| compound | space group | theory | GH [GPa] | Young's modulus (Voigt–Reuss–Hill average) [GPa] | c11 [GPa] | c12 [GPa] | c13 [GPa] | c33 [GPa] |
|---|---|---|---|---|---|---|---|---|
| Ga4SnSb2Te | #121 | PBEsol | 27.10 | 68.17 | 71.97 | 35.23 | 33.89 | 72.29 |